First-principles data

- AlB3N4 (P-43m, No. 215): PET-OMAD-S (machine-learned potential) formation energy -1.1 eV/atom
- Ag5Si (P-62m): HSE06 (remark: doubtful: it includes the strain energy of another functional's geometry) formation energy 0.2 eV/atom
- WNb2Al9 intermetallic (Fmmm, No. 69): HSE06 formation energy -0.4 eV/atom
- ordered In0.6Ga0.4Sb (I-4m2, No. 119): r2SCAN formation energy -0.2 eV/atom
- Sc3AuO6 (scandium gold oxide) (P-1, No. 2): PBEsol formation energy -2.8 eV/atom
- YMo2Al4 (I4/mmm): TPSS formation energy -0.4 eV/atom
- LaTi2Ni (P4/mmm): BEEF-vdW formation energy 0.0 eV/atom
- Ga4Se2TeS3 (P1): BLYP (remark: doubtful: it includes the strain energy of another functional's geometry) formation energy -0.5 eV/atom